formula & symmetry & case & functional & remark & result \\
\hline
the reaction Si2H6* + F* → SiH3SiH2* + HF* on Si-terminated PtSi(011) (axes b < a < c) precovered with 5.1 F per nm² & - & 1.58 nm² cell & RPBE//rev-vdW-DF2 & the surface itself rearranges; only an estimate, as no saddle converged; the clean surface's value is doubtful & ETS(covered) − ETS(clean), both relative to the gas phase 2.20 eV \\
gaseous W(CO)5(CNMe) & - & name: pentacarbonyl(methyl isocyanide)tungsten & ωB97M-V//ωB97X-D3(BJ) & - & carbon 2p content of the orbital containing the added electron in the fragmented negative ion 45 %; tungsten 5d content of the orbital containing the added electron in the fragmented negative ion 20 %; oxygen 2p content of the orbital containing the added electron in the fragmented negative ion 19 %; tungsten 6s content of the orbital containing the added electron in the fragmented negative ion 4 %; excess-electron MO character beyond the occupied free-atom AO shells in the dissociated anion 7 %; root-mean-square radius of the orbital occupied by the excess electron in the dissociated anion 2.2 Å \\
the reaction Al(N(CH3)2)(iPr-amd)* → Al(N(CH3)2)* + iPr-amd* on Al-terminated Ni2Al3(10-11) & - & iPr-amd: N,N'-diisopropylacetamidinate & harmonic transition-state theory on rev-vdW-DF2 & this method missed its lab check on barriers; a much lower path may exist; DFT didn't follow the whole path & log10(kf/s⁻¹) at 200 °C -2.5; log10(kf/s⁻¹) at 300 °C 0.2; log10(kf/s⁻¹) at 400 °C 2.1; log10 of the reverse rate constant in s⁻¹ at 300 °C, per site at unit coverages -1.9 \\
bare β-Si3N4(0001) & - & C atom (in C2F3; bonded to 2 F and C, and to Si of the surface) of reacted hexafluorobutadiene (split into C2F3 (on N and Si), C2F2 (on N and Si) and F (on Si)), coverage 0.67 per nm² & PBEsol ΔSCF on r2SCAN+rVV10 geometries & its lab check passed, but had no case like this; the surface is metastable, as it has a lower form; other products may be lower; less sure, as electrons probably drifted into a level that the hole pulls down & binding energy Eb of the carbon 1s level with respect to the vacuum level of the surface without adsorbates (calibrated to one measured line) 294.48 eV \\
amorphous InGaZnO_x (In/Ga/Zn molar ratio 2/3/1) & - & Ga atom (neighbours O at 1.88, 1.91, 1.98 and 2.06 Å; H at 1.70 Å; nearest metal Ga at 3.25 Å; 1.7 Å from the defect) at interstitial H (charge -1; as H on metal; nearest metals Ga at 1.7 Å, In at 2.2 Å, Ga at 2.8 Å, Zn at 2.9 Å and In at 3.0 Å) & r²SCAN & not checked against measurements; a learned potential made the glass; usually not the lowest form at this charge; includes a lasting rearrangement of the glass; without the cell's charged background, about 0.2 eV higher per unit of positive charge; with the core hole its sign may differ & initial-state chemical shift of the Ga 1s binding energy from its mean in the defect-free film 0.05 eV; initial-state Ga 1s core-level binding energy shift relative to the same atom in the defect-free structure 0.15 eV \\
4H-SiC (space group P6₃mc) in which O replaces 6.25% of the Si atoms (3.0×10²¹ cm⁻³) & - & charge-neutral periodic doping, quasicubic site bonded to 4 carbon atoms, cell fixed to the undoped r2SCAN lattice, dopant site symmetry m, no spin-orbit interaction & HSE06 on r2SCAN geometries & not checked against measurements; the structure may be peculiar to so small a cell; another form is close in energy, and other methods may prefer it & shift of the lowest split CBM level upon doping 0.025 eV; spectral weight carried by the lowest level arising from the conduction-band-edge splitting 24 %; change in energy on doping of the second-lowest level arising from the conduction band edge splitting 0.262 eV; CB-edge spectral weight in the 2nd-lowest split level 26 %; doping-induced shift of the third-lowest sublevel of the split conduction band edge 0.425 eV; spectral weight of level 3 (third-lowest in energy) of the split conduction band edge 17 % \\
amorphous In-Zn oxide (In:Zn = 1:3) & - & O atom (bonded to 2 In and 2 Zn; 2.75 Å from the defect) at an O vacancy holding one H (charge -1; as H on metal; the missing O was bonded to 3 In and 1 Zn; nearest metals In at 1.6 Å, In at 2.0 Å, Zn at 2.3 Å, In at 2.7 Å and In at 3.6 Å) & r²SCAN & such values missed their lab check; a learned potential made the glass; it may ionize in a larger cell; metals trap two of the electrons, and in HSE06 such forms are almost never as stable as charge +1 & electric quadrupole coupling constant C_Q of the O-17 nucleus -2.09 MHz; EFG asymmetry parameter η 0.79 \\
adsorbed H atom on Si-terminated tetragonal WSi₂(112) in the presence of preadsorbed O (7.2 atoms nm⁻²) & - & cell cross-section 1.24 nm^2 & optB88-vdW//rev-vdW-DF2 & the same calculation in rev-vdW-DF2 missed its lab check on clean surfaces; the surface itself rearranges; the layer rearranges into a lower form than its reference; the search may have missed a lower arrangement of the layer; may include a further rebuilding of the surface & formation energy with H₂(g) as the reference state -0.52 eV; change in adsorbate binding energy from the clean surface (positive = weakened, negative = strengthened) 0.06 eV \\
amorphous In-Ga-O with In:Ga = 1:5 & - & Ga atom (bonded to 4 O; 3.92 Å from the defect) at an O vacancy holding one H (charge +1; as H on metal; the missing O was bonded to 3 Ga; nearest metals Ga at 1.9 Å, Ga at 2.2 Å, Ga at 2.5 Å, Ga at 3.4 Å and Ga at 3.4 Å) & r²SCAN & not checked against measurements; a learned potential made the glass; includes a lasting rearrangement of the glass; without the cell's charged background, about 0.2 eV higher per unit of positive charge; with the core hole its sign may differ & initial-state chemical shift of the Ga 1s binding energy from its mean in the defect-free film -0.19 eV; initial-state Ga 1s core-level binding energy shift relative to the same atom in the defect-free structure 0.06 eV \\
cubic SrTiO₃ (Pm-3m) containing 2.1×10²¹ cm⁻³ substitutional Mo on Ti sites (12.5% site fraction) & - & periodic dopants in the neutral charge state, lattice vectors of the r2SCAN-relaxed undoped host, spin-orbit effects omitted & HSE06 on r2SCAN geometries & not checked against measurements; a negative gap means that bands overlap; its carriers are neither clearly free nor bound & energy separation of filled and empty bands in the doped crystal at the calculated k-points -0.222 eV \\
zinc blende AlN with B on 4.17% of the cation sites and Gd on 4.17% of the cation sites & - & stress-free, one quasi-random Al44B2Gd2N48 cell & r2SCAN+rVV10 & - & effective CN of N 3.8; average length of bonds to N 1.880 Å \\
vanadium mononitride (VN) & P6̄m2 & Ti diffusion via vacancies, substitutional on the V site, paired with a V vacancy, chemical potentials limited by the elemental phases or spontaneous vacancy formation, competing compounds neglected & optB86b-vdW on r2SCAN geometries & the same calculation in r2SCAN missed its lab check; diffusion in real samples may be far faster & diffusion activation energy at the equilibrium vacancy concentration under V-rich conditions 6.96 eV; diffusion activation energy at the equilibrium vacancy concentration under N-rich conditions 4.23 eV \\
(Sc, V):ZrO₂, antipolar orthorhombic Pbca, Sc/(all cations) = 6.25%, V/(all cations) = 6.25% & - & unstressed, disorder represented by a single Zr₂₈Sc₂V₂O₆₄ quasirandom cell & r²SCAN & not checked against measurements & calculated band gap (counting any defect levels) 2.05 eV \\
OH-terminated m-ZrO₂(001) (7.5 bridging OH nm⁻²) & - & C atom (in C6H17HfN2O; bonded to 3 H and C; one of 2 alike) of the adsorbed product of the step O-Hf(NEtMe)3* + H2O → O-Hf(NEtMe)2(OH)* + HNEtMe (earlier: Hf(NEtMe)4 binds at O-H and loses NEtMe as HNEtMe), at a coverage of 0.93/nm² & r2SCAN on r2SCAN+rVV10 geometries & the product may have lower forms & ground-state partial charge on C from Bader analysis -0.01 e; C Bader charge (core-hole state, incl. hole charge) -1.11 e; adsorbate's uptake of Bader electrons in response to core ionisation (overstates the charge transfer) 0.10; full span of initial-state C 1s XPS shifts within the set of like atoms (highest − lowest) 0.21 eV \\
(Al, Ta):Hf₀.₅Zr₀.₅O₂, antipolar orthorhombic Pbca, Al/(all cations) = 6.25%, Ta/(all cations) = 6.25% & - & in-plane lattice fixed to the polar phase's (001) plane at +2% biaxial strain, most stable orientation of this phase, one Hf₁₄Zr₁₄Al₂Ta₂O₆₄ special quasirandom structure & HSE06 on r2SCAN+rVV10 geometries & not checked against measurements & calculated band gap (counting any defect levels) 5.16 eV \\
a bilayer of WSSe (S-W-Se from the bottom) on WSSe (Se-W-S from the bottom) in AbA BcB stacking & - & at -2% biaxial strain, sites lettered from the bottom, anions in capitals & rev-vdW-DF2 & not checked against measurements & potential step (top vacuum minus bottom vacuum) -66.8 mV; interlayer shear mode of rigid layers 16.3 cm⁻¹; LB mode frequency (rigid-layer approximation) 27.6 cm⁻¹; ΔEVB at K (two highest valence bands) 71 meV; ⟨φ⟩_top − ⟨φ⟩_bottom (layer averages of the electrostatic potential at the atoms) -65.4 mV \\
polar orthorhombic (Pca21) Hf₀.₅Zr₀.₅O₂ with Sr on 6.25% of the cation sites and W on 6.25% of the cation sites & - & unstressed, one Hf₁₄Zr₁₄Sr₂W₂O₆₄ special quasi-random structure, single-domain, long axis labelled 1, positive 3 along the polarization relative to the fluorite parent phase & PBEsol & not checked against measurements & elastic stiffness constant C44 78 GPa; elastic stiffness constant C55 74 GPa; elastic stiffness constant C66 109 GPa \\
molybdenum (100) (clean starting surface, added sulfur coverage 15.2 nm⁻²) & - & recoil ejection of S from the surface, topmost S, bonded to 3 Mo atoms of the slab, initial velocity along the outward normal, 0.79 nm² supercell, T = 0 K & RPBE on r2SCAN geometries & the same calculation in r2SCAN missed its lab check on differences between elements' cohesive energies & energy required to fully detach neutral S without re-optimisation of any atomic positions 5.41 eV \\
In on Hf's site near the interface of amorphous HfO2 on amorphous InGaZnO4 & - & 0.4 Å into the amorphous HfO2 from interface 1, at a site bonded to 6 O & TASK & one site in one model; a metastable level in HSE06; includes a wider rearrangement of the stack; involves a charge at which the stack's own anions bond to each other; not converged with the cell's size; the same calculation in HSE06 missed its lab check & thermodynamic transition level ε(+1/0) relative to the valence band maximum of amorphous InGaZnO₄ 0.80 eV \\
Gd-substituted CaTiO₃ perovskite (2 Gd replacing Ca, 1 Ca vacancy, 8-f.u. cell) & - & lowest-energy configuration found, zero stress, space group Pm, pseudocubic axes with a ≤ b ≤ c & r2SCAN+rVV10 & not checked against measurements & a-axis lattice constant 3.801 Å; lattice constant b 3.804 Å; c-axis lattice constant 3.818 Å; V/Z 55.20 Å^3 \\
OH-terminated α-cristobalite SiO₂(101) with 4.9 single Si-OH groups per nm² & - & band of the Hf-O stretch of OH bonded to Hf (mixed with the bend of OH bonded to Hf; 2 modes per cell) at the reacting site after the step Hf-O-H* + Zr(NMe2)4 → Hf-O-Zr(NMe2)3* + HNMe2 (earlier: HfCl4 binds at O-H and loses Cl as HCl, then H2O replaces the grafted group's Cl with OH, releasing HCl (three times)), supercell cross-section 1.6 nm² & r2SCAN+rVV10 & the product may have lower forms; less sure, as it couples to atoms that were held & relative contribution of the named vibration to the band 44 % \\
baddeleyite-type hafnium dioxide & - & W_Hf-Si_Hf, most stable configuration of each charge state & HSE06 & the supercell may bias an open shell's anisotropy; not checked against measurements & dE_f/dε for biaxial strain in the (001) plane, tension positive, q = 0 100 meV/%; formation energy change per unit tensile strain under [100] uniaxial stress, defect charge 0 -10 meV/% \\
H2 adsorbed on 4H-SiC(0001), with one H on each top Si atom & - & coverage 1.02 per nm², intact & r2SCAN+rVV10 & not checked against measurements & adsorbate binding energy Eb (more negative = stronger binding) -0.02 eV \\
amorphous InGaZnO_x (In/Ga/Zn molar ratio 1/2/1) & - & O atom (bonded to 1 In, 2 Ga and 1 Zn; 2.84 Å from the defect) at an O vacancy holding one H (charge -1; as H on metal; the missing O was bonded to 1 In, 1 Ga and 1 Zn; nearest metals In at 1.6 Å, Zn at 1.9 Å, Ga at 2.1 Å, Ga at 3.1 Å and Ga at 3.3 Å) & r²SCAN & not checked against measurements; a learned potential made the glass; it may ionize in a larger cell; metals trap two of the electrons, and in HSE06 such forms are almost never as stable as charge +1; includes a lasting rearrangement of the glass; without the cell's charged background, about 0.2 eV higher per unit of positive charge; with the core hole its sign may differ & initial-state chemical shift of the O 1s binding energy from its mean in the defect-free film 0.43 eV; initial-state O 1s core-level binding energy shift relative to the same atom in the defect-free structure 0.15 eV \\
reaction CoCp2* → Co(Cp)* + (Cp)* on Co/Si-terminated CoSi(100) precovered with 6.4 Cl per nm² & - & cell cross-section 1.56 nm^2 & optB88-vdW//rev-vdW-DF2 & the same calculation in rev-vdW-DF2 missed its lab check on clean surfaces' barriers; the clean surface's value is doubtful; DFT didn't follow the whole path; it binds differently on the clean surface & ETS(covered) − ETS(clean), both relative to the gas phase 0.16 eV \\
Co & P63/mmc & under a constant hydrostatic pressure of 4 GPa, in shear on (0001) along [1-100], other stresses relaxed, stress and strain counted from the hydrostatic state & PBEsol & - & ΔH_strain at 1.4% shear strain 0.7 meV atom⁻¹; ΔH_strain at 3.5% shear strain 4.6 meV atom⁻¹; ΔH_strain at 7% shear strain 17.6 meV atom⁻¹; ΔH_strain at 8.8% shear strain 26.5 meV atom⁻¹; ΔH_strain at 9.5% shear strain 30.4 meV atom⁻¹; ΔH_strain at 10.5% shear strain 35.9 meV atom⁻¹ \\
amorphous Ga2O3 & - & O atom (bonded to 3 Ga; 3.69 Å from the defect) at an O vacancy (charge +2; the missing O was bonded to 2 Ga; nearest metals Ga at 2.5 Å, Ga at 2.9 Å, Ga at 3.2 Å, Ga at 3.4 Å and Ga at 3.6 Å) & r²SCAN & not checked against measurements; a learned potential made the glass; includes a lasting rearrangement of the glass; without the cell's charged background, about 0.2 eV higher per unit of positive charge; with the core hole its sign may differ & initial-state chemical shift of the O 1s binding energy from its mean in the defect-free film 0.46 eV; initial-state O 1s core-level binding energy shift relative to the same atom in the defect-free structure 0.17 eV \\
zinc-blende AlAs & F-43m & Be on Al's site next to interstitial H, charge 0, C3v symmetry, atom: the defect's H, with 1 As and 1 Be as neighbours & r²SCAN & - & highest local vibrational mode (LVM) frequency with only this atom allowed to move 2101 cm⁻¹; middle principal Einstein frequency of the atom with the rest of the lattice held fixed 383 cm⁻¹; single-atom vibrational frequency in the softest direction with all other atoms frozen 378 cm⁻¹ \\
ruthenium oxide (RuO₂) & P4₂/mnm & B bound to the Ru vacancy, nearest neighbors of B: 3 O & r²SCAN & run without spin, though r2SCAN would give the crystal moments; rough, from a coarse k-mesh & relaxation volume -1.4 Å^3 \\
hafnon (hafnium orthosilicate) & - & point defect Sn_Hf, total magnetization (μB): 0 for q = 0, 1 for q = -1 & r²SCAN & one charge is never the lowest (negative U); such energies were too low in their lab check & photon energy of vertical emission on electron capture at charge 0, if radiative 0.26 eV; vertical photoionisation energy for electron release from charge state -1 2.89 eV; vertical optical emission energy, defect to valence band, charge -1 before capture 3.10 eV; Franck-Condon photoionization energy for hole release from charge 0 5.74 eV \\
SiO2 on Si(001) & - & Si atom (bonded to 1 H at 1.45 Å and 3 O at 1.62 to 1.65 Å; bonded to the added H; 1.9 Å into the amorphous SiO2 from the interface) at a regular Si-Si bond with added 2 H (charge 0; 1.2 Å into the amorphous SiO2 from the interface) in a stack & HSE06 ΔSCF & atoms' shifts narrowly missed their lab check; one small model of the interface; the frozen core made Si's shifts 12% too large in test molecules & EB(Si 2p, with defect) − EB(Si 2p, same atom without defect) 0.37 eV \\
Al₃O₃N (amorphous) & - & reaction Al-O + H2 → Al-H + H-O of one molecule with one Al-O bond, at one 1.76 Å bond picked as typical, with the attacked Al bonded to 2 O and 2 N, and the leaving O to 3 Al at angles of 93° and 137° to the bond, at the transition state & r2SCAN+rVV10 & a learned potential made the glass; other bonds change too; the attacked bond doesn't fully break & atoms-in-molecules (AIM) charge on the Al undergoing attack 2.43 e; QTAIM charge of the leaving O atom -1.56 e; Bader charge on the attacking H atom of the molecule -0.70 e; Bader charge q(H) of the transferred atom 0.56 e \\